Calculated properties

* zinc-blende ZnSe (space group F-43m), +1.5% uniaxial strain along [001]: PBEsol (remark: doubtful) one-third of the trace of the high-frequency dielectric tensor 7.454, directionally averaged long-wavelength refractive index 2.730 [measured: unstrained ZnSe (F-43m): refractive index = 2.4 (mean value); unstrained ZnSe (cubic, F-43m): electronic permittivity = 5.9]
* Al4PAsSb2 (space group Amm2, orthorhombic): PBEsol (remark: doubtful) one-third of the trace of the high-frequency dielectric tensor 10.73, directionally averaged long-wavelength refractive index 3.276
* Cs2AlCl5 (space group I4mm): HLE16 one-third of the trace of the high-frequency dielectric tensor 2.092, directionally averaged long-wavelength refractive index 1.446, birefringence (n_e − n_o) -0.022
* Cd4ZnS4Se (space group R3m, rhombohedral): r²SCAN+D3(BJ) one-third of the trace of the high-frequency dielectric tensor 5.689, directionally averaged long-wavelength refractive index 2.385
* AgLi4NBr2 (space group R-3m, rhombohedral): r²SCAN+D4 (remark: doubtful) one-third of the trace of the high-frequency dielectric tensor 4.611, directionally averaged long-wavelength refractive index 2.147
* Ba5AsP7 (space group Cm, monoclinic), lattice fixed to that of Ca5AsP7: r2SCAN (remark: doubtful) one-third of the trace of the high-frequency dielectric tensor 12.51, directionally averaged long-wavelength refractive index 3.538
* LiNbO3-type MgTiO3 (space group R3c), +1% biaxial strain in the (10-10) plane: r²SCAN+D3(BJ) one-third of the trace of the high-frequency dielectric tensor 4.655, directionally averaged long-wavelength refractive index 2.158 [measured: unstrained MgTiO3 (geikielite (hexagonal), R-3): refractive index = 2.19 (mean index)]
* rubidium scandium selenide RbScSe2 (space group R-3m, rhombohedral): r2SCAN one-third of the trace of the high-frequency dielectric tensor 5.732, directionally averaged long-wavelength refractive index 2.394
* RbTaF6 (space group Fm-3m), -1% uniaxial strain along [001]: r2SCAN one-third of the trace of the high-frequency dielectric tensor 1.663, directionally averaged long-wavelength refractive index 1.290, birefringence (n_e − n_o) 0.001
* lithium thallium gallium telluride Li2TlGaTe4 (space group I-4, tetragonal), uniaxial strain ∥ [001]: -2%: PBEsol (remark: doubtful) one-third of the trace of the high-frequency dielectric tensor 8.845, directionally averaged long-wavelength refractive index 2.974
* GaO (space group Imm2): BLYP one-third of the trace of the high-frequency dielectric tensor 4.373, directionally averaged long-wavelength refractive index 2.091
* Ba4RhAsBrCl (space group P2/m, monoclinic), +2% axial strain along [010] at fixed cross-section: r2SCAN (remark: doubtful) one-third of the trace of the high-frequency dielectric tensor 6.338, directionally averaged long-wavelength refractive index 2.518